r²SCAN predicts that the (010) surface of monoclinic Li1 O3 Re1 [P2/c] (remark: on (010), nearest to O and Re) has a DFT-r2SCAN reaction barrier for NH<sub>3</sub> dissociation from the adsorbed molecular precursor of 1.18 eV and a r2SCAN TS energy for NH<sub>3</sub> dissociation relative to the gas-phase molecule and clean surface of -0.04 eV.
r²SCAN predicts that the copper interstitial (Cu<sub>i</sub>) in rhombohedral Al2 Cr3 O12 [R-3] has a binding energy for single-Cu insertion of -0.16 eV, a relaxation volume of one Cu interstitial of -0.2 Å3 and a change in total magnetization of the cell upon insertion of one Cu atom of 1 μ_B.
r²SCAN+rVV10 gives rhombohedral Ga2 La2 Te1 [R-3m] a density ρ of 6.54 g/cm3, an E<sub>compound</sub> − E<sub>competing</sub> phases of -51 meV/atom, a crystal binding energy relative to isolated atoms of 4.69 eV/atom and a density of states at the Fermi level of 0.26 per eV per atom.
derived from HSE06, and from the study of doping limits (r²SCAN, against HSE06's band edges) gives Ag2ZnSiO4 [Pc] an energy difference between the n-type and p-type doping limits of 1.23 eV.
r²SCAN gives monoclinic Cu1 O6 Ru1 Ti1 [Pc] a density ρ of 5.62 g/cm3, an E<sub>compound</sub> − E<sub>competing</sub> phases of 36 meV/atom and a crystal binding energy relative to isolated atoms of 5.21 eV/atom.
r²SCAN predicts that orthorhombic Mg1 N4 Re2 [Pnnm] has a V/N of 10.7 A^3/atom.
r²SCAN+U predicts that Ba4FeMo3O16 [P-4] has a G of 24 GPa and a Young's modulus of 65 GPa.
r²SCAN+rVV10 gives rhombohedral Ga2 Pt1 Rb1 [R-3m] a density ρ of 6.04 g/cm3, an E<sub>compound</sub> − E<sub>competing</sub> phases of 36 meV/atom, a crystal binding energy relative to isolated atoms of 3.68 eV/atom and a density of states at the Fermi level of 0.38 per eV per atom.